First-principles data

ordered Ge0.5Sn0.25Si0.25O2 [No. 1], 1 + 1 superlattice | RPBE | formation energy -1.55 eV per atom
TaSiC2 [I-42d] | PET-OMAD-S (machine-learned potential) | formation energy 0.12 eV per atom
ordered Si0.375Ge0.375Sn0.25 [No. 6], 1 + 1 superlattice | rVV10 (remark: doubtful: it includes the strain energy of another functional's geometry) | formation energy 0.13 eV per atom
WSiGe [No. 65], 1 + 1 superlattice | DFT-LDA | density 11.35 g/cm³ | mean distance to the nearest neighbour 2.611 Å | lattice constant a 4.579 Å | lattice constant b 7.950 Å | lattice constant c 4.574 Å | mean distance from Si to its 10 nearest neighbours 2.646 Å
Ce2TeI2, two-dimensional (2D) nanosheet, two layers, parallel, I over Ce | PBE+D3(BJ) | computed band gap 0.00 eV
ordered SnPbSeTe0.5S0.5 [No. 123], 1 + 1 superlattice | DFT (PBE) | formation energy -0.41 eV per atom
MoNbS4 [No. 8] | r2SCAN meta-GGA (remark: doubtful: it includes the strain energy of another functional's geometry) | formation energy -1.06 eV per atom
GeBi2Te4, two-dimensional (2D) nanosheet, two layers, turned 180°, Te over Te | HSE06 hybrid DFT (remark: doubtful: the step to a band edge, which was taken from another method's bands, may not hold here) | computed band gap 0.00 eV
InGaSeTe, sheet | PBE+D3(BJ) (remark: doubtful) | electron affinity 4.46 eV
CsNaTe [P4/nmm] | DFT (PBE) | formation energy -1.03 eV per atom
InGaS2, sheet | r²SCAN+D3(BJ) (remark: doubtful) | electron affinity 4.44 eV
ordered NiSe0.5S0.5 [No. 187], 3 + 3 superlattice | PET-OMat-S (machine-learned potential) | formation energy -0.24 eV per atom
RuCoZnSi [F-43m] | DFT (PBEsol) | density 8.952 g/cm³ | mean distance to the nearest neighbour 2.481 Å | lattice constant a 5.729 Å | mean distance from Si to its 8 nearest neighbours 2.481 Å
Sc2TaNbO8 [Cmmm], 2 + 2 superlattice | DFT (PBE) | mean distance from Ta to its 6 nearest neighbours 2.009 Å
W4SeTe7 [Pm] | DFT (PBE) | computed band gap 0.79 eV
ScCdInC2 [P-4m2] | MACE-MPA-0 (machine-learned potential) | elastic constant C11 100.4 GPa | elastic constant C12 122.7 GPa | elastic constant C13 41.56 GPa | elastic constant C33 182.8 GPa | elastic constant C44 -60.80 GPa
WSSe, two-dimensional (2D) nanosheet, two layers, turned 180°, S over Se | PBE+D3(BJ) | binding energy of the two layers 0.379 J/m²
YFeNi3Pt [P-6m2] | MACE-MPA-0 (machine-learned potential) | formation energy -0.36 eV per atom
AlCdCuMn [No. 99] | DFT-LDA | density of states within about 0.4 eV of the Fermi level 0.452 states/eV per atom | spin polarisation near the Fermi level -15.83 % | largest spin moment on one atom 2.475 μB
NiCoFe2Be2Si2 [No. 115], 1 + 1 superlattice | DFT-LDA | computed band gap 0.00 eV
ordered ScVAl0.5Ga0.5As [No. 6], 1 + 1 superlattice | DFT (PBEsol) | mean distance from Al to its 10 nearest neighbours 2.720 Å | mean distance from Ga to its 10 nearest neighbours 2.719 Å
ordered PbS0.5Se0.25Te0.25 [No. 6] | r2SCAN meta-GGA (remark: doubtful: the cells may differ in a second way, such as a distortion that only some of them made, so their differences needn't come from the stated change) | computed band gap 0.54 eV
SnNiCuAg [No. 6], 2 + 2 superlattice | DFT (PBEsol) | volume 14.8 Å³ per atom
BiGaSb2Se6 [No. 1], 2 + 2 superlattice | HSE06@PBE | computed band gap 1.30 eV